Calculated properties

When the (010) surface of Cu2SiSe3 (Imm2) (11.5 Å film) is calculated with HISS, the calculated bandgap energy is 0.98 eV.